formula, system, theory, remark, result
amorphous InGaZnO_x (In/Ga/Zn molar ratio 5/1/6), "Zn atom (neighbours O at 1.91, 1.93, 1.95 and 2.05 Å; nearest metal Ga at 3.00 Å; 3.68 Å from the defect) at interstitial H (charge +1; as a hydroxyl; nearest metals Zn at 2.4 Å, Ga at 2.5 Å, In at 2.7 Å, In at 2.7 Å and In at 3.0 Å)", DFT-r2SCAN, such values missed their lab check; a learned potential made the glass; includes a lasting rearrangement of the glass, quadrupole coupling C_Q of ⁶⁷Zn 20.0 MHz; field-gradient asymmetry η 0.43
amorphous InGaZnO_x (In/Ga/Zn molar ratio 1/1/2), "O atom (bonded to 1 In, 1 Ga and 2 Zn; 2.64 Å from the defect) at an O vacancy holding one H (charge -1; as H on metal; the missing O was bonded to 2 In and 2 Zn; nearest metals Zn at 1.7 Å, Zn at 2.0 Å, In at 2.1 Å, In at 2.1 Å and In at 3.1 Å)", LAK on r²SCAN geometries, "such values missed their lab check; a learned potential made the glass; it may ionize in a larger cell; metals trap two of the electrons, and in HSE06 such forms are almost never as stable as charge +1", quadrupole coupling C_Q of ¹⁷O -3.67 MHz